{"formula": "Sr4AlNbO8", "sg": "P2_1/c, no. 14", "case": "(100)-oriented surface, Sr termination above O, from the bulk band edges", "xc": "HSE06", "E_vac − E_VBM [eV]": 4.15}
{"formula": "C10H18Cu2N4O10", "sg": "P-1", "case": "(010) surface, ending in half a plane of H over half a plane of H and O, from the bulk band edges", "xc": "r²SCAN+rVV10", "E_vac − E_VBM [eV]": 5.40}
{"formula": "ZnRhF6", "sg": "R-3, no. 148", "case": "(01-12)-oriented surface, F termination above 2 F, from the bulk band edges", "xc": "r2SCAN", "E_vac − E_VBM [eV]": 8.36}
{"formula": "SrFeF5", "sg": "P2_1/c, no. 14", "case": "(001)-oriented surface, F termination above F and F, from the bulk band edges", "xc": "HSE06", "E_vac − E_VBM [eV]": 9.65}
{"formula": "Ca2CuFeO3S", "sg": "P4/nmm, no. 129", "case": "(001)-oriented surface, half a layer of Cu termination above S, from the bulk band edges", "xc": "HSE06", "E_vac − E_VBM [eV]": 5.70}
{"formula": "Cs3LaBr6", "sg": "C2/c, no. 15", "case": "(100)-oriented surface, 1.5 Cs (out of 2 Cs) termination above 2 Br, from the bulk band edges", "xc": "HSE06", "E_vac − E_VBM [eV]": 5.92}
{"formula": "Zn2GeSiAs4", "sg": "I-4", "case": "(110) surface, ending in ZnSiAs2 over ZnGeAs2, from the bulk band edges", "xc": "HSE06", "E_vac − E_VBM [eV]": 5.36}
{"formula": "LaGaTiO5", "sg": "C2/c, no. 15", "case": "(110)-oriented surface, O termination above LaGaO, from the bulk band edges", "xc": "HSE06", "E_vac − E_VBM [eV]": 7.66}
{"formula": "SrGe2O5", "sg": "C2/c, no. 15", "case": "(110)-oriented surface, O termination above Sr, from the bulk band edges", "xc": "r2SCAN", "E_vac − E_VBM [eV]": 7.75}
{"formula": "RuIn3", "sg": "P4_2/mnm, no. 136", "case": "(001)-oriented surface, In termination above In, from the bulk band edges", "xc": "HSE06", "E_vac − E_VBM [eV]": 3.91}
{"formula": "Li2SrGeS4", "sg": "I-42m, no. 121", "case": "(110)-oriented surface, half a layer of Li termination above S, from the bulk band edges", "xc": "r2SCAN", "E_vac − E_VBM [eV]": 5.48}
{"formula": "2H-carborundum", "sg": "P6_3mc, no. 186", "case": "(11-20)-oriented surface, SiC termination above SiC, from the bulk band edges", "xc": "r2SCAN", "E_vac − E_VBM [eV]": 5.88, "experimental value": "SiC (cubic, F-43m): ionisation energy 7 eV (photoemission threshold)"}
{"formula": "Mg2Sn2As3P", "sg": "C2, no. 5", "case": "(100)-oriented surface, half a layer of As termination above MgSn, from the bulk band edges", "xc": "HSE06", "E_vac − E_VBM [eV]": 5.60}
{"formula": "MgCdZn2Se4", "sg": "I-42m", "case": "(001) surface, ending in half a plane of Zn over 2 Se, from the bulk band edges", "xc": "r²SCAN+rVV10", "E_vac − E_VBM [eV]": 5.94}
{"formula": "chalcopyrite ZnSiSb2", "case": "(110)-oriented surface, ZnSiSb2 termination above ZnSiSb2, from the bulk band edges", "xc": "r²SCAN+rVV10", "E_vac − E_VBM [eV]": 4.71}
{"formula": "AgIn2AsTe2", "sg": "I-4m2", "case": "(116) surface, ending in AgIn2AsTe2 over AgIn2AsTe2, from the bulk band edges", "xc": "HSE06", "E_vac − E_VBM [eV]": 5.26}
{"formula": "Ca5P8", "sg": "C2/m, no. 12", "case": "(10-1)-oriented surface, P termination above P and Ca5P4, from the bulk band edges", "xc": "r2SCAN", "E_vac − E_VBM [eV]": 4.45}
{"formula": "thortveitite-type nickel diarsenate", "case": "(010)-oriented surface, Ni termination above 2 O, from the bulk band edges", "xc": "r²SCAN+U", "E_vac − E_VBM [eV]": 7.75}
{"formula": "CaAg2F6", "sg": "P-1", "case": "(1-10) surface, ending in F over F, F and CaAg2, from the bulk band edges", "xc": "r²SCAN+rVV10", "E_vac − E_VBM [eV]": 7.81}
{"formula": "alpha-strontium metasilicate", "sg": "C2/c, no. 15", "case": "(110)-oriented surface, half a layer of Sr termination above O, from the bulk band edges", "xc": "r2SCAN", "E_vac − E_VBM [eV]": 6.10}
{"formula": "α-sodium azanide", "case": "(111)-oriented surface, H termination above H and N, from the bulk band edges", "xc": "HSE06", "E_vac − E_VBM [eV]": 5.03}
{"formula": "Gd3CuSiS7", "sg": "P6_3, no. 173", "case": "(11-20)-oriented surface, Gd termination above GdS, from the bulk band edges", "xc": "HSE06", "E_vac − E_VBM [eV]": 4.91}
{"formula": "Li8Bi2PdO10", "sg": "C2/m, no. 12", "case": "(001)-oriented surface, Li termination above O, from the bulk band edges", "xc": "r2SCAN", "E_vac − E_VBM [eV]": 5.51}
{"formula": "Ba5ZrN4F2", "sg": "Amm2, no. 38", "case": "(100)-oriented surface, BaF2 termination above Ba2N, from the bulk band edges", "xc": "HSE06", "remark": "The ionisation energy lies outside the usual range, so it may be wrong", "E_vac − E_VBM [eV]": 2.01}
{"formula": "BaNd2PtO5", "sg": "P4/mbm", "case": "(100) surface, ending in Nd over 2 O, from the bulk band edges", "xc": "HSE06", "remark": "4f levels left out", "E_vac − E_VBM [eV]": 4.06}
{"formula": "C40 tungsten silicide", "case": "(10-10)-oriented surface, W termination above 2 Si, from the bulk band edges", "xc": "r2SCAN", "E_vac − E_VBM [eV]": 4.02}
{"formula": "Tl3BiCl6", "sg": "P4_2/m, no. 84", "case": "(110)-oriented surface, half a layer of Tl termination above Cl, from the bulk band edges", "xc": "HSE06", "E_vac − E_VBM [eV]": 6.43}
{"formula": "dicesium cerium hexachloride", "sg": "P-3m1, no. 164", "case": "(0001)-oriented surface, Cs termination above 3 Cl, from the bulk band edges", "xc": "HSE06", "E_vac − E_VBM [eV]": 7.78}
{"formula": "MgHg3S4", "sg": "P-43m", "case": "(110) surface, ending in Hg2S2 over MgHgS2, from the bulk band edges", "xc": "r²SCAN+rVV10", "E_vac − E_VBM [eV]": 6.25}
{"formula": "BiMoO4F", "sg": "C2/m", "case": "(20-1) surface, ending in O over Bi, from the bulk band edges", "xc": "r2SCAN", "E_vac − E_VBM [eV]": 7.14}
{"formula": "NaNdSe2", "sg": "R-3m, no. 166", "case": "(10-11)-oriented surface, half a layer of Na termination above Se, from the bulk band edges", "xc": "HSE06", "remark": "4f levels left out", "E_vac − E_VBM [eV]": 5.50}
{"formula": "SrLaCrO4", "sg": "I4mm, no. 107", "case": "(110)-oriented surface, half a layer of O termination above SrLaCrO2, from the bulk band edges", "xc": "r²SCAN+U", "E_vac − E_VBM [eV]": 4.80}